Dy$_{2}$O$_{3}$ in Ia$\bar{3}$, Pd at the Dy position, lattice site of multiplicity 8 and Wyckoff letter a, bonded to 6 O, bond lengths averaging 2.28 Å; HSE06 (remark: less sure for a partly filled d or f shell; the host's gap may be too narrow); E(1+/0) - E$_{VBM}$ 2.31 eV; donor ionization energy (1+/0) 3.15 eV; acceptor ionization energy (0/1-) 2.58 eV; E$_{CBM}$ - E(0/1-) 2.88 eV; E(1-/2-) - E$_{VBM}$ 3.90 eV; E$_{CBM}$ - E(1-/2-) 1.56 eV
rhombohedral perovskite LaAlO$_{3}$, defect pair of F at the O position and the H interstitial, q = 0; r2SCAN (remark: such values missed their lab check, which had only other elements); defect-induced change in the 2p binding energy of one aluminum atom 1.9 Å from the center of the defect (initial-state model, relative to the perfect crystal) 0.15 eV; defect-induced change in the 2p binding energy of one aluminum atom 2.2 Å from the center of the defect (initial-state model, relative to the perfect crystal) 0.14 eV; defect-induced change in the 3d binding energy of one lanthanum atom 2.5 Å from the center of the defect (initial-state model, relative to the perfect crystal) -0.29 eV; defect-induced change in the 3d binding energy of one lanthanum atom 2.6 Å from the center of the defect (initial-state model, relative to the perfect crystal) -0.35 eV; lanthanum 3d initial-state core-level shift (CLS) in binding energy with respect to the pristine crystal, for the one atom with the lower value among 2 inequivalent types 3.0 Å from the center of the defect -0.12 eV; initial-state chemical shift of the lanthanum 3d binding energy, referenced to the perfect lattice, for the atom with the higher value of 2 distinct kinds lying 3.0 Å from the centre of the defect 0.01 eV
gas-phase insertion reaction of SiF$_{2}$ with VCl$_{4}$ giving V(SiClF$_{2}$)Cl$_{3}$; ωB97X-D3(BJ); length of the reacting V–Cl bond in the first reactant 2.12 Å; Mayer bond order in reactant 1 of the V–Cl bond involved in the reaction 1.20; V partial charge in the first reactant (Hirshfeld scheme) 0.34 e
formation of HF* and Al* from AlF* and H* on the Al-terminated Ni$_{2}$Al$_{3}$ (10$\bar{1}$1) facet; harmonic transition-state theory on RPBE//rev-vdW-DF2 (remark: a lower path, on which other bonds change too, may exist); log10 of the forward reaction rate per site in s⁻¹ at unit coverages and 200 °C -16.3; log10 of the forward reaction rate per site in s⁻¹ at unit coverages and 300 °C -11.3; log10 of the forward reaction rate per site in s⁻¹ at unit coverages and 400 °C -7.7; base-10 logarithm of the per-site reverse rate constant in s⁻¹ at 300 °C and unit coverages 6.7
wurtzite Al0.67Sc0.33N with Zn on 2.08% of the cation sites and Hf on 2.08% of the cation sites, stress-free, one quasi-random Al30Sc16HfZnN48 cell, uniform polarization reversal through the layered hexagonal structure; LDA (remark: not checked against measurements); ΔE$_{sw}$ (switching barrier) 37.7 meV per formula unit; energy of the switched state relative to the initial state, with the dopant sites unchanged 5.9 meV per formula unit; spontaneous polarization P$_{s}$ (half the switched charge along c) 104.8 μC/cm2
Ga–O bond cleavage in Ga(OH)F(H$_{2}$O)-OGa(OH)$_{2}$(H$_{2}$O) (a cluster model of Ga$_{2}$O$_{3}$) by HF$_{2}$⁻ in aqueous solution, 3 additional explicit water molecules, 1 M etchant, pathway in which the metal first binds the incoming group; ωB97M-V/SMD//B3LYP-D4 (remark: this method missed its lab check; includes the metal's uptake of water; the metal may hold too few waters; forms with a further bridge, which can be much lower, were left out); reactant-complex free energy at 25 °C, referenced to the free reactants -17.5 kJ/mol; free energy of the Ga–F bond-forming transition state TS1 relative to the isolated reactants at 25 °C 3.7 kJ/mol
the reaction Ti(N(CH3)2)4* → Ti(N(CH3)2)3* + N(CH3)2* on Si-terminated C54-TiSi2(111) precovered with 7.7 CH3 per nm², 1.82 nm² cell; optB88-vdW//rev-vdW-DF2 (remark: the same calculation in rev-vdW-DF2 missed its lab check on clean surfaces' barriers; the barrier may be too high, as the path starts above the reactants' lowest state; the surface itself rearranges; the layer rearranges into a higher form than its reference, and a lower one may exist; the clean surface was searched harder than the layer; it binds differently on the clean surface); ΔE$_{a}$,app (covered − clean), with gas-phase reference states 3.12 eV
the reaction CH3CHCH2* → CH3CHCH* + H* on Al/Cu-terminated η2-CuAl(001) (axes b < c < a); r2SCAN+rVV10//rev-vdW-DF2 (remark: the same calculation in rev-vdW-DF2 missed its lab check); forward activation barrier from the adsorbed reactant 1.32 eV; TS energy vs. gas-phase reactant 0.07 eV
Si(100)-(2×1), with one Cl on each dimer atom, etch step (*Si)2(*SiCl)SiCl + H(g) → (*Si)(*SiCl)SiHCl + *Si• (H• breaking the Si-Si back bond), 1.18 nm² cell; HSE06-D3(BJ)//r2SCAN+rVV10 with a ωB97M-V cluster correction (remark: r2SCAN+rVV10 missed its lab check on barriers; semilocal DFT tends to lower or remove radicals' barriers; the saddle may be that of another motion); E$_{a}$ from the adsorbed state 0.04 eV; E$_{TS}$ − E$_{separated}$ reactants 0.05 eV; reverse barrier 0.92 eV; overall activation barrier (maximum energy increase from any state to a subsequent one) 0.05 eV
amorphous SiO$_{2}$ with 4.1 OH/nm², band of the C-C stretch of CH2 bonded to C and N (mixed with the Si-O stretch of OH bonded to Si; one mode per cell) at the reacting site after the step O-H* + SiMe3(NC4H8) → O-SiMe2(NC4H8)* + CH4, 1.5 nm² per periodic cell; rev-vdW-DF2 (remark: not checked against measurements; one small patch, and a learned potential made the glass; the product may have lower forms); per-cell infrared absorption intensity for light polarized normal to the surface 0.3 km/mol
zinc-blende GaAs in F$\bar{4}$3m, defect pair of S at the As position and the As vacancy, spin state with total moment 0 μB for defect charge +2 and 1 μB for defect charge +1; DD-r2SCAN (remark: one charge is never the lowest (negative U); the pair isn't bound at some charges; such values missed their lab check); relaxation energy in charge state +2, from the equilibrium geometry of charge state +1 0.58 eV; relaxation energy in charge state +1, from the equilibrium geometry of charge state +2 0.53 eV
free-standing (110)-cut membrane of rutile-structured TiO$_{2}$ (P42/mnm) comprising 6 cationic layers, p(2×1), clean surfaces, 1 Si on Ti sites per 38 Å², dopants in the central layers; one-shot HSE06 on r2SCAN+rVV10 orbitals and geometries (remark: not checked against measurements; one-shot gaps come out too wide in this compound; the k-mesh can miss a band edge); electron affinity (EA) at the higher-vacuum-level face 4.58 eV; electron affinity χ at the face with the lower vacuum level 4.41 eV; theoretical band gap (counting any surface states) 3.7 eV
aqueous-phase reaction of H2O with SiH$_{2}$(SiH$_{3}$)-SiH$_{3}$ (Si cluster model) that breaks the Si-Si bond, associative mechanism in pure water, 6 extra explicit H2O, alternative to the lowest-energy path found; r2SCAN-D4/SMD//B3LYP-D4 (remark: this method missed its lab check); maximum Gibbs energy rise from the reactants or any minimum to a later transition state at 25 °C 118.2 kJ/mol
wurtzite AlN, Li at the Al position, charge 0, spin 1, about Cs symmetry, nucleus: Al with 4 N at 1.87 to 1.89 Å, 1.89 Å from the atom with the most spin; HSE06 (remark: the isotropic part lacks core polarization); principal ²⁷Al hyperfine coupling of smallest magnitude -12.1 MHz; intermediate-magnitude principal value of the ²⁷Al hyperfine tensor -13.6 MHz; principal ²⁷Al hyperfine coupling of largest magnitude -13.9 MHz
Y_Al near the a-Al$_{2}$O$_{3}$/a-InGaZnO$_{4}$ interface, interface 2, depth 0.5 Å into a-InGaZnO$_{4}$, 4 oxygen neighbors; r2SCAN (remark: one site in one model; shallow levels aren't counted; includes a wider rearrangement of the stack); stable charge q between the valence and conduction band edges of a-InGaZnO$_{4}$ 0.00 e
free-standing (111) slab of polar orthorhombic (Pca21) ZrO$_{2}$ with 6 cation layers, polar axis c, with 1 × (OH⁻ added on the positive face and H⁺ added on the negative face), doped with 1 La for Zr and 1 interstitial H per 46 Å² cell, dopants in the outermost cation layer at the polarization's negative face; r2SCAN+rVV10 (remark: not checked against measurements; sensitive to the arrangement of H; the k-mesh can miss a band edge); ionisation energy of the positively polarised face 6.53 eV; ionisation energy I of the surface with negative bound charge 5.10 eV; electron affinity of the positive polar surface 2.51 eV; EA of the negatively polarized surface 1.08 eV; theoretical band gap (counting any surface states) 4.0 eV
Ta$_{2}$AlC in P6$_{3}$/mmc, La diffusion by exchange with a vacancy, occupying the Al lattice site, associated with a missing Al atom; r2SCAN (remark: in the lowest pair an atom of Ta has filled the Al vacancy and left its own site empty); La magnetic moment in the lowest-energy configuration 0 Bohr magnetons; ground-state relaxation volume 12.7 Å^3; minimum La-C distance in the ground state 2.71 Å; minimum La-Ta distance in the ground state 2.80 Å; minimum La-Al distance in the ground state 2.98 Å
Hf atom inserted into amorphous Ir$_{45}$Ta$_{55}$, largest-void insertion with ionic relaxation, mean of the per-site values; r2SCAN (remark: this method missed its lab check; a learned potential made the glass; single hops understate the barrier to diffusion); single-hop diffusion barrier, easiest hop 1.54 eV
gaseous CrO2(NH2)2, name: diamidodioxochromium; binary-encounter-Bethe (BEB) theory on G0W0 levels//ωB97X-D3(BJ) (remark: not checked against measurements; a structure keeps a stray imaginary mode); maximum total electron ionization cross section σ$_{max}$ 12.2 Å²; electron energy at the peak of the ionisation cross section 89 eV
a-InGaZnO (In:Ga:Zn = 1:3:6), Zn atom (bonded to 4 O; 3.46 Å from the defect) at an O vacancy (charge 0; the missing O was bonded to 1 Ga and 3 Zn; nearest metals Ga at 1.4 Å, Zn at 1.7 Å, Zn at 1.8 Å, Zn at 2.5 Å and Zn at 3.5 Å); LAK on r2SCAN geometries (remark: such values missed their lab check; a learned potential made the glass); ⁶⁷Zn quadrupole coupling C_Q (eQV_zz/h) 18.6 MHz
bare zinc-blende ZnS(110), O atom (bonded to H and C; donating an H bond to O) of intact adsorbed acetylacetone (enol), coverage = 0.82/nm2; PBEsol ΔSCF on r2SCAN+rVV10 geometries (remark: its lab check passed, but had no case like this); E$_{B}$(O 1s) (adsorbate-free surface E$_{vac}$ = 0, calibrated to one experimental line) 539.15 eV
In$_{2}$O$_{3}$ in the amorphous phase, O atom (bonded to 3 In at 2.07 to 2.11 Å) (the higher in coupling of 2 such), defect-free, melt-quenched sample 7; HSE06 on r2SCAN geometries (remark: such values missed their lab check; a learned potential made the glass); ¹⁷O quadrupole coupling C_Q (eQV_zz/h) 5.11 MHz
restructured clean m-HfO$_{2}$(001) after adsorption of 11.4 HBr molecules per nm², 1.05 nm² slab cell; r2SCAN+rVV10 (remark: a rebuilt layer, which a real surface needn't reach; from a provisional projection); mean Br-Hf ICOHP for added bromine bonded to 1 Hf -4.41 eV; mean BO(Br–Hf) by ICOBI, added Br bonded to 1 Hf 0.83
wurtzite ZnO in P63mc, Ag on Zn's site next to interstitial H, charge +1, spin 1/2, about Cs symmetry, nucleus: O with 3 Zn at 1.94 to 2.01 Å and 1 Ag at 2.02 Å, 2.02 Å from the atom with the most spin, mean of 2 alike; r2SCAN on HSE06 geometries (remark: sensitive to the k-mesh); ¹⁷O quadrupole coupling constant -2.38 MHz; net unpaired spin inside the atomic Voronoi polyhedron 0.138 electrons